Simulation summary

crystal; case; functional; remark; result
amorphous SiO2 with 4.1 OH per nm²; "etch step (*O)2SiF2 + HCl(g) + NH3(g) → (*O)SiClF2 + *OH + NH3(g) (HCl breaking the Si-O back bond, with NH3 as the proton's relay; once the site has reacted with 1 HF), at the Si that starts bonded to F at 1.57, F at 1.58, O at 1.60 and O at 1.61 Å, whose 1.61 Å bond breaks, 1.45 nm² cell"; r2SCAN+rVV10; "one patch of a glass that a learned potential made; one site of one small amorphous model; the surface is metastable, as it has a lower form"; "highest occupied orbital energy of the initial slab on the absolute vacuum scale -8.03 eV; lowest unoccupied orbital energy of the initial slab on the absolute vacuum scale -1.70 eV; E_HOMO − E_vac of the slab (after the step, any gaseous product desorbed) -8.23 eV; slab LUMO energy vs. vacuum after reaction, with any gas-phase product removed -1.81 eV"
3C-SiC; Ta_i, net charge +3 per defect, number density 1 x 10^20/cm^3, scattering by free charge carriers excluded; r2SCAN + T-matrix and Boltzmann transport; "this method missed its lab check on dopants that give free carriers; the defect's scattering is probably a little low"; "average inverse relaxation time for phonon-defect scattering at 2 THz 9.1 ns⁻¹; average inverse relaxation time for phonon-defect scattering at 3 THz 530 ns⁻¹; average inverse relaxation time for phonon-defect scattering at 4 THz 450 ns⁻¹; average inverse relaxation time for phonon-defect scattering at 6 THz 150 ns⁻¹; average inverse relaxation time for phonon-defect scattering at 8 THz 220 ns⁻¹; average inverse relaxation time for phonon-defect scattering at 12 THz 190 ns⁻¹"